{"formula": "NaPd5", "sg": "P6/mmm, no. 191", "xc": "r2SCAN meta-GGA", "theoretical band gap [eV]": 0.0}
{"formula": "Rb3(SH)2(SeH)", "sg": "P21/c", "xc": "HSE06 hybrid DFT", "theoretical band gap [eV]": 4.1}
{"formula": "Pd3TaTe", "sg": "Amm2, no. 38", "xc": "DFT (PBEsol)", "theoretical band gap [eV]": 0.0}
{"formula": "GaInO3", "sg": "R3m, no. 160", "xc": "HSE06 hybrid DFT", "theoretical band gap [eV]": 3.1, "experimental value": "GaInO3 (β-Ga2O3 type, C2/m): band gap 3.3 eV (approximate)"}